Computed values

1. Zr32N43 (Cm), H interstitial (H_{i}): r²SCAN binding energy of an extra hydrogen atom to the host lattice 0.90 eV, ΔV on adding one H atom 0.6 Å³, ΔM_tot of the cell on adding one H atom 0.00 μ_B
2. ordered W0.75Mo0.25 (Fm-3m), H interstitial (H_{i}): r²SCAN binding energy of an extra hydrogen atom to the host lattice -0.83 eV, ΔV on adding one H atom 2.9 Å³, ΔM_tot of the cell on adding one H atom 0.00 μ_B
3. ThFe2SiC (Cmcm), H interstitial (H_{i}): r²SCAN binding energy of an extra hydrogen atom to the host lattice -0.47 eV, ΔV on adding one H atom 1.2 Å³, ΔM_tot of the cell on adding one H atom 0.03 μ_B
4. Pd2Sn3 (P63/mmc), H interstitial (H_{i}): r²SCAN binding energy of an extra hydrogen atom to the host lattice -0.71 eV, ΔV on adding one H atom 8.9 Å³, ΔM_tot of the cell on adding one H atom 0.00 μ_B
5. Sc5BiSb4 (P63/mmc), interstitial H: r2SCAN+rVV10 binding energy of an extra hydrogen atom to the host lattice -0.63 eV, ΔV on adding one H atom 2.5 Å³, ΔM_tot of the cell on adding one H atom 0.00 μ_B
6. Nd2ThPt2 (C2/m), interstitial H: r²SCAN (remark: 4f moments left out) binding energy of an extra hydrogen atom to the host lattice 1.01 eV, ΔV on adding one H atom 1.9 Å³, ΔM_tot of the cell on adding one H atom -0.73 μ_B
7. CsCl-type RuSi (Pm-3m), interstitial H: r²SCAN binding energy of an extra hydrogen atom to the host lattice -1.95 eV, ΔV on adding one H atom 3.9 Å³, ΔM_tot of the cell on adding one H atom 0.00 μ_B
8. ordered Ga0.5Al0.5N (Pmc21), H interstitial (H_{i}): r²SCAN binding energy of an extra hydrogen atom to the host lattice -2.95 eV, ΔV on adding one H atom 2.4 Å³, ΔM_tot of the cell on adding one H atom 1 μ_B
9. CoCu2Be8Al (R3m), H interstitial (H_{i}): r²SCAN binding energy of an extra hydrogen atom to the host lattice -0.63 eV, ΔV on adding one H atom 3.7 Å³, ΔM_tot of the cell on adding one H atom 0.00 μ_B
10. Yb6Cu22Al (Fm-3m), H interstitial (H_{i}): r²SCAN binding energy of an extra hydrogen atom to the host lattice 1.05 eV, ΔV on adding one H atom -3.4 Å³, ΔM_tot of the cell on adding one H atom 0.00 μ_B
11. ZrCoSi (P-62m), H interstitial (H_{i}): GGA-PBEsol binding energy of an extra hydrogen atom to the host lattice 0.22 eV, ΔV on adding one H atom 2.0 Å³, ΔM_tot of the cell on adding one H atom 0.21 μ_B
12. Mn2Rh3Sb (P-3m1), H interstitial (H_{i}): r²SCAN binding energy of an extra hydrogen atom to the host lattice -0.48 eV, ΔV on adding one H atom 1.8 Å³, ΔM_tot of the cell on adding one H atom -4.27 μ_B, decrease in total magnetic moment on adding one H atom 4.27 μ_B
13. Sc6Cu23 (Fm-3m), H interstitial (H_{i}): r²SCAN (remark: in a cell of 29 atoms) binding energy of an extra hydrogen atom to the host lattice 0.73 eV, ΔV on adding one H atom -1.2 Å³
14. Lu6Nb3C8 (P-31m), interstitial H: r²SCAN binding energy of an extra hydrogen atom to the host lattice 1.42 eV, ΔV on adding one H atom -1.3 Å³, ΔM_tot of the cell on adding one H atom -0.84 μ_B
15. β-molybdenum digermanide (I4/mmm), H interstitial (H_{i}): r²SCAN binding energy of an extra hydrogen atom to the host lattice -1.06 eV, ΔV on adding one H atom 3.9 Å³, ΔM_tot of the cell on adding one H atom 0.00 μ_B
16. Pt3AgSn4 (P-3m1), H interstitial (H_{i}): r²SCAN binding energy of an extra hydrogen atom to the host lattice -0.72 eV, ΔV on adding one H atom 3.8 Å³, ΔM_tot of the cell on adding one H atom 0.00 μ_B
17. Y8Bi7Te9 (P-4m2), H interstitial (H_{i}): r2SCAN+rVV10 binding energy of an extra hydrogen atom to the host lattice -0.83 eV, ΔV on adding one H atom 5.3 Å³, ΔM_tot of the cell on adding one H atom 0.00 μ_B
18. MgBeSn2P4 (I-4), H interstitial (H_{i}): r²SCAN (remark: may include the filling of a band) binding energy of an extra hydrogen atom to the host lattice -1.47 eV
19. Th6Zr21C26 (Fm-3m), interstitial H: GGA-PBEsol binding energy of an extra hydrogen atom to the host lattice 0.76 eV, ΔV on adding one H atom 3.9 Å³, ΔM_tot of the cell on adding one H atom 0.00 μ_B
20. rock-salt VC (Fm-3m), interstitial H: GGA-PBEsol binding energy of an extra hydrogen atom to the host lattice -1.60 eV, ΔV on adding one H atom 3.0 Å³, ΔM_tot of the cell on adding one H atom 0.00 μ_B
21. Ti2TaCN2 (Pmmn), interstitial H: r²SCAN binding energy of an extra hydrogen atom to the host lattice -1.99 eV, ΔV on adding one H atom 3.1 Å³, ΔM_tot of the cell on adding one H atom 0.00 μ_B
22. MgMo3B8 (C2/m), interstitial H: r²SCAN binding energy of an extra hydrogen atom to the host lattice -1.83 eV, ΔV on adding one H atom 4.3 Å³, ΔM_tot of the cell on adding one H atom 0.11 μ_B
23. W4CoB4 (C2/m), H interstitial (H_{i}): r²SCAN (remark: in a cell of 27 atoms) binding energy of an extra hydrogen atom to the host lattice -1.31 eV, ΔV on adding one H atom 2.5 Å³
24. Tb5Mg24 (I-43m), H interstitial (H_{i}): r²SCAN (remark: 4f moments left out) binding energy of an extra hydrogen atom to the host lattice 0.56 eV, ΔV on adding one H atom 1.6 Å³, ΔM_tot of the cell on adding one H atom 0.00 μ_B